Task: estimate the HSE06 result for Hg8 Mn1 P14 S1 (space group Cm).
Answer: computed band gap 0.00 eV

Task: estimate the r²SCAN result for Ba2 Ce1 O6 Th1 (space group P2₁/c).
Answer: computed band gap 2.40 eV

Q: What does r²SCAN give for H2 O2 Zn2 (space group Cmc2₁)?
A: The computed band gap is 2.72 eV.

Q: What does r2SCAN+rVV10 give for Ag1 Cu1 Pd2 (space group P4/mmm)?
A: The computed band gap is 0.00 eV.